compound & case & theory & remark & result \\
\hline
reaction Rh(acac)(CO)2* → Rh(CO)2* + acac* on Rh(211) precovered with 1.7 acac per nm² & 1.78 nm² cell, acac: acetylacetonate & RPBE//rev-vdW-DF2 & any barrier to entering the layer is left out & energy of the transition state relative to the gas-phase reactant 0.88 eV \\
Si$_3$H$_8$* → SiH$_3$SiH$_2$* + SiH$_3$* on Si-terminated NiSi$_2$(111) with 1.7 PF$_3$ nm⁻² preadsorbed & A = 1.15 nm² & rev-vdW-DF2 & this method missed its lab check on clean surfaces' barriers; any barrier to entering the layer is left out; only an estimate, as no saddle converged & energy of the transition state relative to the gas-phase reactant 0.20 eV \\
reaction SiH(CH3)3* → SiH(CH3)2* + CH3* on Ir(111) precovered with 2.5 Me-amd per nm² & 1.61 nm² cell, Me-amd: N,N'-dimethylacetamidinate & RPBE//rev-vdW-DF2 & - & energy of the transition state relative to the gas-phase reactant 3.41 eV \\
Mo(C$_6$H$_6$)$_2$* dissociation into Mo(C$_6$H$_6$)* and C$_6$H$_6$* on Mo(321) with 10.8 preadsorbed NH per nm² & A = 1.67 nm² & optB88-vdW//rev-vdW-DF2 & the same calculation in rev-vdW-DF2 missed its lab check on clean surfaces' barriers; a lower path may have been missed & energy of the transition state relative to the gas-phase reactant 0.32 eV \\
bond-breaking step CH$_3$CH(CH$_3$)OH* → CH$_3$CH(CH$_2$)OH* + H* on oxygen-precovered ruthenium (0001), 9.8 O nm⁻² & A = 1.02 nm² & r²SCAN+rVV10//rev-vdW-DF2 & the same calculation in rev-vdW-DF2 missed its lab check on clean surfaces' barriers; the barrier may be too high, as the path starts above the reactants' lowest state; any barrier to entering the layer is left out & energy of the transition state relative to the gas-phase reactant -0.50 eV \\
the reaction SiCl4* → SiCl3* + Cl* on Si-terminated TaSi2(10-12) precovered with 6.5 CH3 per nm² & 1.53 nm² cell & RPBE//rev-vdW-DF2 & the surface itself rearranges; the barrier may be too low, as DFT didn't follow the whole path & energy of the transition state relative to the gas-phase reactant 1.51 eV \\
decomposition of NbF$_5$* to NbF$_4$* + F* over silicon-terminated NbSi$_2$(10$\bar{1}$2) with preadsorbed iodine (5.2 atoms/nm²) & A = 1.53 nm² & RPBE//rev-vdW-DF2 & any barrier to entering the layer is left out; the saddle is mainly another motion than the bond's breaking & energy of the transition state relative to the gas-phase reactant 0.33 eV \\
reaction Co(iPr-amd)2* → Co(CH3CH(CH3)NC(CH2)NCH(CH3)CH3)(iPr-amd)* + H* on Si-terminated CoSi2(111) precovered with 6.1 H per nm² & 1.49 nm² cell, iPr-amd: N,N'-diisopropylacetamidinate & rev-vdW-DF2 & this method missed its lab check on clean surfaces' barriers; any barrier to entering the layer is left out & energy of the transition state relative to the gas-phase reactant -1.15 eV \\
Si$_3$H$_8$* → SiH$_3$SiHSiH$_3$* + H* step on CsCl-type RuSi(110) with Ru/Si termination and a PF$_3$ precoverage of 3.1 nm⁻² & A = 0.97 nm² & optB88-vdW//rev-vdW-DF2 & the same calculation in rev-vdW-DF2 missed its lab check on clean surfaces' barriers & energy of the transition state relative to the gas-phase reactant -1.37 eV; energy of the transition state less that on the clean surface, both relative to the gas 1.51 eV \\
Co(CH$_2$CHCH$_2$)(CO)$_3$* → Co(CO)$_3$* + CH$_2$CHCH$_2$* on I-precovered (5.1 nm⁻²) Co/Si-terminated CoSi(100) & A = 1.56 nm² & rev-vdW-DF2 & this method missed its lab check on clean surfaces' barriers; any barrier to entering the layer is left out & energy of the transition state relative to the gas-phase reactant 0.30 eV \\
reaction Al(EtCp)Cl2* → Al(EtCp)Cl* + Cl* on Al/Ru-terminated RuAl(110) & - & RPBE//rev-vdW-DF2 & - & energy of the transition state relative to the gas-phase reactant -0.68 eV \\
surface reaction Ti(N(CH$_3$)$_2$)4(a) → Ti(N(CH$_3$)$_2$)3(a) + N(CH$_3$)$_2$(a) on Si-terminated C54-TiSi$_2$(111) with a preadsorbed H density of 13.2 nm⁻² & A = 1.82 nm² & rev-vdW-DF2 & this method missed its lab check on clean surfaces' barriers; the layer has a lower arrangement that the search missed; the surface itself rearranges; counts from the reactant's rearranged layer; the top may be too high, as its layer is in a higher form than the reactant's; the search may have missed a lower arrangement of the layer; may include a further rebuilding of the surface; any barrier to entering the layer is left out & energy of the transition state relative to the gas-phase reactant -0.30 eV \\